First-principles data

formula & symmetry & system & theory & remark & E$_f$ [eV/atom] \\
\hline
MgCdAt$_4$ & P222$_1$, no. 17 & superlattice period 2 + 2 & DFT-HSE06 & - & -1.12 \\
TaNb5 & P-3m1 & - & PET-OMat-S (machine-learned potential) & - & 0.00 \\
ZrTiGaC & Pm & 1 + 1 superlattice & DFT-HSE06 & doubtful: it includes the strain energy of another functional's geometry & -0.83 \\
CaMg$_2$InO & P4/mmm, no. 123 & - & RPA@r2SCAN & - & -1.18 \\
Zr$_2$PdAuGa$_2$ & P$\bar{6}$m2, no. 187 & superlattice period 1 + 1 & vdW-DF-cx & - & -0.68 \\
LuScMn$_2$Ru$_2$Si$_2$Ge$_2$ & C222, no. 21 & superlattice period 1 + 1 & MACE-MPA-0 (machine-learned potential) & - & -0.64 \\
Rb$_2$HfF$_4$Br$_2$ & C2/m, no. 12 & - & WC & doubtful: it includes the strain energy of another functional's geometry & -3.03 \\
delafossite CuGaO$_2$ & R$\bar{3}$m, no. 166 & - & DFT-PBEsol & - & -1.38 \\